Q: What does isotropic Eliashberg theory in r2SCAN give for Sc4GeS3 in I4/mmm, tetragonal?
A: The r2SCAN-based isotropic Migdal–Eliashberg critical temperature corrected for spin-orbit interaction where applicable is 0.0 K.

Task: estimate the r2SCAN result for RbK3Ta4O12 in P4/mmm.
Answer: electronic part of the relative permittivity at the r²SCAN level 4.87

Q: What does SCAN give for Cr3Te5 in Pm-3m, cubic?
A: The largest local moment is 4.01 μB, the saturation magnetisation μ_0M_s is 0.69 T, the abs(P(EF)) is 66 % and the magnetic energy difference ΔE = E_other − EFM (lowest-energy other order) is 23 meV per magnetic atom.

Task: estimate the G₀W₀@PBEsol result for inverse Heusler Fe2CoGa.
Answer: excited-electron lifetime at 2 eV from one-shot GW on top of PBEsol 3.4 fs, electron inelastic mean free path at 2 eV (G0W0 on top of PBEsol) 2.1 nm, electron inelastic mean free path at 5 eV (G0W0 on top of PBEsol) 1.1 nm, inelastic lifetime τ of 2 eV holes from PBEsol-based G0W0 2.4 fs, hole IMFP at 2 eV from PBEsol-based G0W0 0.4 nm and ratio of majority-spin to minority-spin electron inelastic mean free paths at 2 eV (G0W0 on PBEsol) 6.2

Task: estimate the r2SCAN+rVV10 with independent particles and HSE06's gap, at long wavelengths result for Al5Nb3O12 in P63/mmc.
Answer: zero-frequency birefringence at the independent-particle level 0.725 and index of refraction n(λ → ∞) at the independent-particle level 2.49

Q: What does r2SCAN give for K3Ag in C2/m?
A: The bulk modulus B0 is 5 GPa.

Task: estimate the r2SCAN+rVV10 result for Rb2AuAs in Cmcm, orthorhombic.
Answer: frequency of the softest optical mode at the Brillouin-zone center 42 1/cm and max. Gamma-point phonon frequency (incl. LO/TO splitting) 222 1/cm

Q: What does r2SCAN give for Mg6B2N in P-3m1, trigonal?
A: The crystallographic density Dx is 2.14 g/cm^3, the E_compound − E_competing phases is 71 meV per atom, the cohesive energy per atom is 3.31 eV per atom and the DOS at EF is 0.25 per eV per atom.